First-principles data

We ran DD-PBE0 on HSE06 geometries on Al on Ga's site next to interstitial N in wurtzite GaN (space group P63mc) (charge 0, spin 1/2, about C1 symmetry, nucleus: Ga with 4 N at 1.91 to 1.95 Å, 5.38 Å from the atom with the most spin) and found that its e²qQ/h for ⁶⁹Ga is 6.35 MHz and its spin density integrated over the atom's Voronoi cell is 0.002 electrons. We ran hybrid DFT (HSE06) on the Na_Ga defect in beta-gallium(III) oxide (space group #12) (charge -1, spin 1/2, on the Ga site with 6 O at a mean 2.00 Å, about C1 symmetry, nucleus: Ga with 4 O at 1.83 to 1.85 Å, 3.16 Å from the atom with the most spin) and found that its e²qQ/h for ⁶⁹Ga is 12.6 MHz, its quadrupolar asymmetry parameter ηQ is 0.50, its spin density integrated over the atom's Voronoi cell is -0.002 electrons and its p-orbital spin population in the atom's PAW sphere is -0.001 electrons.